Calculated properties

Li₈Ag₂₄Po₅ in P3̄, (0001) surface by r2SCAN meta-GGA → surface energy 0.15 J/m^2
Mg₈Ge₃SiO₁₆ in P4̄m2 by r2SCAN meta-GGA → crystal density 4.19 g/cm³, energy above the convex hull of competing phases 15 meV/atom, energy of cohesion 5.37 eV/atom
Nb₇Ru₆B₈ in Pm by r2SCAN meta-GGA (remark: the magnetic order is undecided) → largest site-resolved magnetic moment 0.25 μB, saturation magnetic polarisation Js 0.02 T, magnitude of the spin polarization at the Fermi level 0.00 %, energy change from FM to the most stable non-FM ordering 0.0 meV per magnetic atom
BaPbSnTeSe2 in P3m1 by an optimally tuned hybrid (PBE-based) → tuned SR EXX fraction 23.5 %, spread Ω of the Wannier function used in the optimal tuning 5.80 Å²
Ba₄Ge₃O₁₀ in C2 by r2SCAN meta-GGA → crystal density 5.38 g/cm³, energy above the convex hull of competing phases 41 meV/atom, energy of cohesion 5.38 eV/atom
Ba₃PbO₅ in P4/ncc, neutral oxygen-site vacancy (VO) by r2SCAN+rVV10 → ΔM_tot per vacancy 0.00 μB
MnP-type NiGe, (0 1 1) surface by r2SCAN meta-GGA (remark: on (011), S next to Ni, H to Ge) → kinetic barrier to dissociation of surface-bound H₂S with the r2SCAN meta-GGA 0.19 eV, H₂S dissociation TS energy (r2SCAN) -0.12 eV
BaMg₃₀B₄₂ in P6̄2m by r2SCAN meta-GGA → formation energy from the elements -0.15 eV/atom
Sc₆V₂₁C₂₆ in Fm3̄m, interstitial hydrogen atom (Hᵢ) by r2SCAN meta-GGA → Eb of one added H atom 1.09 eV, relaxation volume of one H interstitial 0.5 Å^3, difference in total cell magnetic moment (with minus without one interstitial H atom) 0.00 μB
BaSnAs2 in I4/mcm, (111) surface by r2SCAN+rVV10 → surface energy 0.68 J/m^2
Ti₂Ge₃Si in C222₁ by r2SCAN meta-GGA → formation energy from the elements -0.41 eV/atom
Cs3AgCu2Te2S in Cmcm, Ni on Cu's site by r2SCAN, against HSE06's band edges → donor transition level below the conduction band minimum 2.00 eV, EA − EV 1.91 eV, depth ΔE of the deepest defect level from the closer of Ec and Ev 0.69 eV, defect PL peak position 1.55 eV, classical barrier for nonradiative carrier capture 1.68 eV
CaPt2In7 in I4/mmm by r2SCAN meta-GGA → formation energy from the elements -0.54 eV/atom
AuVO4 in C2/c by r2SCAN+U → G 18 GPa, tensile modulus 43 GPa
Co₂Zn in P2₁/m by r2SCAN meta-GGA → energy change from FM to the most stable non-FM ordering 51 meV per magnetic atom
NdTaO₄ in P2₁/c by PBE0 (remark: 4f levels left out) → computed smallest direct gap 6.15 eV
Ba₂Ge₂BN in Imm2 by r2SCAN+rVV10 → volume 24.8 Å^3/atom
Y₃BiO₃ in C2/m by r2SCAN meta-GGA → volume 18.8 Å^3/atom
ZnV₂O₆ in C2/m by DD-RSH-CAM with spin-orbit coupling → computed DD-RSH-CAM Eg(min. direct) − Eg(fundamental) 0.00 eV
Ca₇Cu₁₇O₂₄ in Pmm2 by r2SCAN+U → net magnetic moment μ 0.00 μB per atom
TlGeF₃ in R3m by HSE06 with spin-orbit coupling where it matters, averaged at 300 K, over all directions → ⟨mh*⟩ (HSE06) 2.01 m_e
CaIn₂P₂ in P6₃/mmc by HSE06+D3 → formation energy from the elements -0.73 eV/atom
Ti₂CS₂ in P3̄m1 by r2SCAN meta-GGA → bulk modulus B0 47 GPa
AlNbCl8 in Cmcm, start: r²SCAN by GW (G0W0@r2SCAN) → computed band gap Eg 4.76 eV
In₄TiO₄ in I4̄, (2 1 1) surface by r2SCAN+rVV10 → surface energy 0.40 J/m^2
AlB in R3m by r2SCAN+rVV10 → G 82 GPa, tensile modulus 204 GPa
BaPtSi in P213 by r2SCAN meta-GGA → volume 24.8 Å^3/atom
HgZnSn₂P₄ in I4̄ by HSE06 hybrid DFT → computed band gap Eg 1.09 eV
BaHgSe in P63/mmc by r2SCAN+rVV10 → net magnetic moment μ 0.00 μB per atom
B₃AsO₆ in P2₁2₁2₁ by GGA-PBEsol → bulk modulus B0 4 GPa
La6TaO12 in R-3 by r2SCAN meta-GGA → volume 16.1 Å^3/atom
Sc₅Ta₃B₄C₆ in P3m1 by r2SCAN meta-GGA → volume 11.2 Å^3/atom